{"compound": "(10-11) trigonal intermetallic Nb2W3Mo4 surface", "space_group": "#164", "method": "r²SCAN", "vacuum work function [eV]": 3.76}
{"compound": "L10 NiPd", "space_group": "P4/mmm", "system": "(101) surface", "method": "PBEsol", "vacuum work function [eV]": 5.19}
{"compound": "(112) tetragonal intermetallic SmCo2Be2 surface", "space_group": "#139", "method": "r²SCAN", "vacuum work function [eV]": 3.69}
{"compound": "SrGe2", "space_group": "P-3m1", "system": "(01-11) surface", "method": "r²SCAN", "vacuum work function [eV]": 3.72}
{"compound": "Hf2ZrNi9", "space_group": "P63/mmc", "system": "(10-12) surface, no spin", "method": "r²SCAN", "vacuum work function [eV]": 4.38}
{"compound": "YFe2Ge2", "space_group": "I4/mmm", "system": "(001) surface", "method": "r²SCAN", "vacuum work function [eV]": 3.01}
{"compound": "hexagonal tantalum beryllium boride (TaBeB)", "space_group": "#194", "system": "(11-24) slab", "method": "r²SCAN", "vacuum work function [eV]": 4.53}
{"compound": "(100) tetragonal intermetallic Mn5PdPt4 surface", "space_group": "#83", "method": "r²SCAN", "vacuum work function [eV]": 4.06}
{"compound": "Hf2Si", "space_group": "Pnma", "system": "(112) surface", "method": "r²SCAN", "vacuum work function [eV]": 3.85}
{"compound": "trigonal zirconium beryllium carbide (ZrBe2C2)", "space_group": "#164", "system": "(01-11) slab", "method": "r²SCAN+rVV10", "vacuum work function [eV]": 3.76}
{"compound": "V2Fe4BeSi", "space_group": "R-3m", "system": "(01-15) surface, no spin", "method": "r²SCAN", "vacuum work function [eV]": 4.61}
{"compound": "hexagonal barium chromium sulfide (Ba3CrS5)", "space_group": "#193", "system": "(10-10) slab", "method": "r²SCAN", "vacuum work function [eV]": 1.93}
{"compound": "Cu2Au5Al", "space_group": "Pbam", "system": "(010) surface", "method": "r²SCAN", "vacuum work function [eV]": 4.67}
{"compound": "tetragonal vanadium tungsten germanide (V8WGe)", "space_group": "#88", "system": "(001) slab", "method": "r²SCAN", "vacuum work function [eV]": 3.74}
{"compound": "monoclinic iron silicide (FeSi)", "space_group": "#12", "system": "(401) slab", "method": "r²SCAN", "vacuum work function [eV]": 4.20}
{"compound": "(02-21) rhombohedral intermetallic W4Tc surface", "space_group": "#166", "method": "r²SCAN", "vacuum work function [eV]": 4.22}
{"compound": "orthorhombic niobium chromium carbide (NbCr2C2)", "space_group": "#63", "system": "(130) slab", "method": "r²SCAN", "vacuum work function [eV]": 3.98}
{"compound": "monoclinic niobium oxide (Nb2O3)", "space_group": "#15", "system": "(100) slab", "method": "r²SCAN", "vacuum work function [eV]": 3.00}
{"compound": "(111) orthorhombic intermetallic MoCo surface", "space_group": "#67", "method": "r²SCAN", "vacuum work function [eV]": 4.29}
{"compound": "(001) tetragonal WFe4B2P surface", "space_group": "#140", "method": "r²SCAN", "vacuum work function [eV]": 4.84}
{"compound": "hexagonal zirconium cobalt gallium germanide (Zr3Co3GaGe2)", "space_group": "#189", "system": "(10-11) slab", "method": "r²SCAN", "vacuum work function [eV]": 3.57}
{"compound": "cubic hafnium niobium hydride (Hf3NbH8)", "space_group": "#221", "system": "(111) slab", "method": "r²SCAN", "vacuum work function [eV]": 3.95}
{"compound": "cubic manganese nickel silicide (Mn3NiSi)", "space_group": "#198", "system": "(100) slab", "method": "r²SCAN", "vacuum work function [eV]": 4.03}
{"compound": "(11-20) rhombohedral intermetallic ZrTa4Mn5 surface", "space_group": "#166", "system": "spin-paired calculation", "method": "r²SCAN", "vacuum work function [eV]": 4.58}
{"compound": "(111) L12 Fe3Ge surface", "method": "r²SCAN+rVV10", "vacuum work function [eV]": 4.72}
{"compound": "VCrCo2Si2", "space_group": "P21/m", "system": "(112) surface", "method": "PBEsol", "vacuum work function [eV]": 4.84}
{"compound": "(102) tetragonal intermetallic Ni2Pd4CuAg surface", "space_group": "#123", "method": "r²SCAN", "vacuum work function [eV]": 4.57}
{"compound": "orthorhombic hafnium manganese germanide (HfMnGe)", "space_group": "#62", "system": "(112) slab", "method": "r²SCAN", "vacuum work function [eV]": 4.20}
{"compound": "tetragonal titanium molybdenum cobalt germanide (TiMoCo2Ge2)", "space_group": "#122", "system": "(110) slab, spin-paired calculation", "method": "r²SCAN+rVV10", "vacuum work function [eV]": 4.46}
{"compound": "cubic molybdenum iron germanide (MoFeGe)", "space_group": "#216", "system": "(100) slab, spin-paired calculation", "method": "r²SCAN+rVV10", "vacuum work function [eV]": 4.07}
{"compound": "orthorhombic manganese thorium nitride (MnTh2N3)", "space_group": "#71", "system": "(110) slab", "method": "r²SCAN", "vacuum work function [eV]": 2.75}
{"compound": "(111) tetragonal intermetallic MnCoAl2 surface", "space_group": "#139", "method": "r²SCAN", "vacuum work function [eV]": 4.25}